Calculated properties

formula & case & functional & remark & result \\
\hline
thermal ALD of PtSi on Si-terminated PtSi(011) (axes b < a < c) from Pt(CH3)2(cod), then SiCl4, then H2 & doses: 10 Pa for 2 s then 100 Pa for 10 s then 100 Pa for 10 s, with 5 s purges, cod: 1,5-cyclooctadiene & a mean-field microkinetic model on optB88-vdW//rev-vdW-DF2 (worse than guessing on published processes) & this model missed its lab check; growth from the precursor alone may be false; the model has no sink for the precursor's carbon, so any that stays limits growth; some by-products' volatility is assumed; no growth of PtSi; that may be false, as this functional puts deposition too far uphill & net areal density of Pt atoms added per cycle at 100 °C 0.00 atoms/nm²; net areal density of Si atoms added per cycle at 100 °C 0.00 atoms/nm²; net areal density of Pt atoms added per cycle at 200 °C 0.00 atoms/nm²; net areal density of Si atoms added per cycle at 200 °C 0.00 atoms/nm² \\
thermal ALD Pt on Pt(111), pulse sequence PtF$_6$ → CH$_3$CH$_2$I → H$_2$ & doses: 10 Pa for 2 s then 100 Pa for 10 s then 100 Pa for 10 s, with 5 s purges & a mean-field microkinetic model on RPBE//rev-vdW-DF2 (worse than guessing on published processes) & this model missed its lab check; etching, with solid C favoured; that may be false, as this functional puts deposition too far uphill & net areal density of Pt atoms added per cycle at 200 °C -2.9 atoms/nm²; net areal density of Pt atoms added per cycle at 300 °C -140 atoms/nm² \\